First-principles data

| crystal | symmetry | method | result | measured |
|---|---|---|---|---|
| Ba2HfS4 | I4/mmm | r2SCAN+rVV10 | formation energy from the elements -2.26 eV atom⁻¹ | - |
| Al2O3 | Pbcn | GW (G0W0@r2SCAN) | computed direct band gap 8.99 eV; quasiparticle weight at the valence band maximum 0.82; spectral weight of the quasiparticle peak at the CBM 0.86 | Al2O3 (hR10, R-3c): band gap 8.7 eV (ceramic, >99% purity) |
| LaPtSc | P4/nmm | r2SCAN | n(Pt 5d) per atom summed over filled states 8.9; occupied Pt 5d band center relative to the Fermi level -3.65 eV | - |
| In3Y2Zn2 | Cmcm | r2SCAN | ⟨ε2^inter⟩ (800–2500 nm) 33 | - |
| Br6CdSnTl2 | R3 | r2SCAN+rVV10 | electron effective mass in the ab plane 0.39 m_0; electron effective mass along c 0.40 m_0 | - |
| Ag3GeS4 | I-42m | r2SCAN | computed band gap 0.00 eV | - |
| GaPt2Zr | P63/mmc | r2SCAN | density of states at the Fermi energy including spin-orbit interaction 0.50 per eV per atom | - |
| PdInGa5 | P4/mmm | r2SCAN | imaginary part of the dielectric constant due to interband transitions at 0.5 eV 119; imaginary part of the dielectric constant due to interband transitions at 0.75 eV 135; imaginary part of the dielectric constant due to interband transitions at 1 eV 79; imaginary part of the dielectric constant due to interband transitions at 1.25 eV 47; imaginary part of the dielectric constant due to interband transitions at 1.5 eV 34; imaginary part of the dielectric constant due to interband transitions at 2 eV 20 | - |